{"formula": "Bi7Sb", "sg": "Pm, No. 6", "case": "intermediate pair", "xc": "GGA-PBEsol", "remark": "doubtful: the cell, or its vacuum, may be too small for this result", "defect pairing energy (negative when pairing is favourable) [eV]": -0.008}
{"formula": "GaAl6SiAs8", "sg": "P1, No. 1", "case": "near pair", "xc": "r2SCAN+rVV10", "remark": "doubtful: it includes the strain energy of another functional's geometry", "defect pairing energy (negative when pairing is favourable) [eV]": -0.062}
{"formula": "Al7SnSe6S2", "sg": "Cm, No. 8", "case": "intermediate pair", "xc": "r2SCAN+rVV10", "remark": "doubtful: it includes the strain energy of another functional's geometry", "defect pairing energy (negative when pairing is favourable) [eV]": -0.278}
{"formula": "Ge9Si25P2", "sg": "Cm", "case": "far pair", "xc": "MACE-MPA-0 (machine-learned potential)", "defect pairing energy (negative when pairing is favourable) [eV]": -0.080}
{"formula": "Y6Sc6In3Si2N13", "sg": "Cm, No. 8", "case": "near pair", "xc": "GGA-PBEsol", "defect pairing energy (negative when pairing is favourable) [eV]": -3.399}
{"formula": "BC15", "case": "sheet, middle pair", "xc": "GGA-PBEsol", "remark": "doubtful: the k-mesh, or the interpolation on it, may be too coarse", "defect pairing energy (negative when pairing is favourable) [eV]": -0.003}
{"formula": "Cd3Ag2Hg10Te15", "sg": "P1, No. 1", "case": "two widely spaced dopants", "xc": "MACE-MPA-0 (machine-learned potential)", "remark": "doubtful", "defect pairing energy (negative when pairing is favourable) [eV]": 0.184}
{"formula": "Sc6Ga2CN7", "sg": "Cm, No. 8", "case": "near pair", "xc": "GGA-PBEsol", "remark": "doubtful: it includes the strain energy of another functional's geometry", "defect pairing energy (negative when pairing is favourable) [eV]": -0.878}
{"formula": "Hg9Zn9P2S16", "sg": "Cm, No. 8", "case": "two widely spaced dopants", "xc": "r²SCAN", "remark": "doubtful: the reference from which the result counts may be unsound", "defect pairing energy (negative when pairing is favourable) [eV]": 0.089}
{"formula": "Si6CN7", "sg": "Pm", "case": "close pair", "xc": "PBEsol+D3", "remark": "doubtful: it includes the strain energy of another functional's geometry", "defect pairing energy (negative when pairing is favourable) [eV]": 0.049}
{"formula": "Y2Sc4In2CN7", "sg": "Fdd2, No. 43", "case": "two widely spaced dopants", "xc": "GGA-PBE", "defect pairing energy (negative when pairing is favourable) [eV]": 0.003}
{"formula": "In2Si25C27", "sg": "Imm2, No. 44", "case": "near pair", "xc": "GGA-PBE", "remark": "doubtful: it includes the strain energy of another functional's geometry", "defect pairing energy (negative when pairing is favourable) [eV]": -0.370}
{"formula": "Si8Ge7S", "sg": "Cm, No. 8", "case": "near pair", "xc": "r²SCAN", "remark": "doubtful: it includes the strain energy of another functional's geometry", "defect pairing energy (negative when pairing is favourable) [eV]": -1.118}
{"formula": "Y6O8Cl", "sg": "P1, No. 1", "case": "near pair", "xc": "CHGNet 0.3.0+D3(BJ) (machine-learned potential)", "defect pairing energy (negative when pairing is favourable) [eV]": 1.734}
{"formula": "In7SnSb6As2", "sg": "Cm, No. 8", "case": "two widely spaced dopants", "xc": "PET-OMat-S (machine-learned potential)", "defect pairing energy (negative when pairing is favourable) [eV]": 0.170}
{"formula": "Si9C8As", "sg": "Cm, No. 8", "case": "intermediate pair", "xc": "vdW-DF-cx", "remark": "doubtful: it includes the strain energy of another functional's geometry", "defect pairing energy (negative when pairing is favourable) [eV]": -1.042}
{"formula": "Mg6Zn6S5ClSe6", "sg": "Cm, No. 8", "case": "near pair", "xc": "GGA-PBEsol", "remark": "doubtful: it includes the strain energy of another functional's geometry", "defect pairing energy (negative when pairing is favourable) [eV]": 0.033}
{"formula": "Mg2Cd4Zn4TeS9", "sg": "R3m, No. 160", "case": "intermediate pair", "xc": "GGA-PBE", "remark": "doubtful: the cells may differ in a second way, such as a distortion that only some of them made, so their differences needn't come from the stated change", "defect pairing energy (negative when pairing is favourable) [eV]": -0.970}
{"formula": "Zn16Ga2Se3S6Te9", "sg": "Cm, No. 8", "case": "two widely spaced dopants", "xc": "r²SCAN", "remark": "doubtful: it includes the strain energy of another functional's geometry", "defect pairing energy (negative when pairing is favourable) [eV]": -0.671}
{"formula": "Cs2Os4O11N", "sg": "P1, No. 1", "case": "two widely spaced dopants", "xc": "r2SCAN+SOC", "remark": "doubtful: it includes the strain energy of another functional's geometry", "defect pairing energy (negative when pairing is favourable) [eV]": 0.132}
{"formula": "Y2Sc2Si2O9F", "sg": "P1, No. 1", "case": "intermediate pair", "xc": "GGA-PBEsol", "remark": "doubtful: the reference from which the result counts may be unsound", "defect pairing energy (negative when pairing is favourable) [eV]": 0.314}
{"formula": "AgCu7PbN3", "sg": "Cm, No. 8", "case": "two widely spaced dopants", "xc": "GGA-PBE", "remark": "doubtful: it includes the strain energy of another functional's geometry", "defect pairing energy (negative when pairing is favourable) [eV]": -0.569}
{"formula": "InGa7As7Se", "sg": "P1, No. 1", "case": "near pair", "xc": "DFT-LDA", "remark": "doubtful: it includes the strain energy of another functional's geometry", "defect pairing energy (negative when pairing is favourable) [eV]": 0.130}
{"formula": "Ga7HgAs8", "sg": "Cm, No. 8", "case": "near pair", "xc": "PBE+D4", "remark": "doubtful", "defect pairing energy (negative when pairing is favourable) [eV]": 0.061}